r²SCAN+rVV10 gives melt-quenched amorphous Ti–Bi–O (28.5 at.% Ti, 5.8 at.% Bi and 65.7 at.% O) (remark: a learned potential made the glass) a dens. of 5.034 g/cm^3, a Young's modulus of elasticity of 105 GPa, a mean cation coordination number of 5.78, a mean bond distance of 2.022 Å and an energy of formation from the elements of -3.02 eV atom⁻¹. DFT (r2SCAN) predicts that a-ZrCuAlY (atomic ratio Zr:Cu:Al:Y = 55:25:10:10) (remark: a learned potential made the glass) has a dens. of 6.312 g/cm^3, an average CN of 12.1, a mean bond distance of 3.066 Å and an energy of formation from the elements of -0.0672 eV atom⁻¹. r²SCAN+rVV10 gives amorphous Ge50Sb9Sn9Te32 (remark: a learned potential made the glass) a dens. of 5.635 g/cm^3, a Young's modulus of elasticity of 41.4 GPa, an average CN of 3.31, a mean bond distance of 2.673 Å and an energy of formation from the elements of 0.0632 eV atom⁻¹. r²SCAN+rVV10 predicts that amorphous La50Sc50 oxynitride with 10% N (remark: a learned potential made the glass) has a dens. of 5.295 g/cm^3, a Young's modulus of elasticity of 98.7 GPa, a mean cation coordination number of 6.07, a mean bond distance of 2.309 Å and an energy of formation from the elements of -3.50 eV atom⁻¹.